polar orthorhombic Hf₀.₅Zr₀.₅O₂ (space group Pca2_1) with 12.5% of the cations replaced by Y and 6.25% by Mo, 0 GPa, Hf₁₃Zr₁₃Y₄Mo₂O₆₄ quasirandom supercell, single configuration, single domain, 1-axis on the long axis, 3-axis on the polarization vector as defined from cubic fluorite by r²SCAN+rVV10 (remark: not checked against measurements) -> piezoelectric stress constant e33 -1.82 C/m2, piezoelectric stress constant e31 -2.13 C/m2, piezoelectric stress constant e32 -1.79 C/m2, piezoelectric stress constant e15 -0.30 C/m2, piezoelectric stress constant e24 0.68 C/m2
HfO₂ in the polar orthorhombic Pca2_1 structure with S substituted on 1.56% of the anion sites, at zero stress, Hf₃₂O₆₃S supercell without domain walls, tensor axes: 1 long axis, 3 along P (P = 0 in fluorite) by LDA (remark: not checked against measurements) -> piezoelectric stress constant e33 -1.54 C/m2, piezoelectric stress constant e31 -1.24 C/m2, piezoelectric stress constant e32 -1.36 C/m2, piezoelectric stress constant e15 -0.16 C/m2, piezoelectric stress constant e24 0.72 C/m2
polar orthorhombic HfO₂ (space group Pca2_1) with 6.25% of the cations replaced by Sc and 6.25% by V, 0 GPa, Hf₂₈Sc₂V₂O₆₄ quasirandom supercell, single configuration, single domain, 1-axis on the long axis, 3-axis on the polarization vector as defined from cubic fluorite by r2SCAN (remark: not checked against measurements) -> piezoelectric stress constant e33 -1.94 C/m2, piezoelectric stress constant e31 -3.14 C/m2, piezoelectric stress constant e32 -2.09 C/m2, piezoelectric stress constant e15 -0.65 C/m2, piezoelectric stress constant e24 0.45 C/m2
w-GaN:Fe with Fe at 4.17% of cation sites, 0 GPa, Ga₄₆Fe₂N₄₈ quasirandom supercell, single configuration, one polar domain by HSE06 (remark: not checked against measurements) -> piezoelectric stress constant e33 0.76 C/m2, piezoelectric stress constant e31 -0.41 C/m2, piezoelectric stress constant e15 -0.28 C/m2, thin-film piezoelectric stress constant e31,f (clamped) -0.60 C/m2